First-principles data

copper magnesium indium telluride (CuMgInTe3) (space group Cc, no. 9) | HSE06 hybrid DFT | calculated band gap: 1.43 eV
gallium aluminum antimonide (GaAl4Sb5) (space group Imm2, no. 44) | HSE06 hybrid DFT | calculated band gap: 1.58 eV [measured: Al0.8Ga0.2Sb (alloy, F-43m): band gap 1.49 eV (300 K, cast ingot, p-type 8.6e17 to 2.8e18 cm-3, optical)]